DFT results

rhombohedral thallium bismuth telluride(10-11) (space group No. 166), outermost layer half a plane of Bi, subsurface Te / r²SCAN+rVV10 / surface energy σ 0.44 J/m²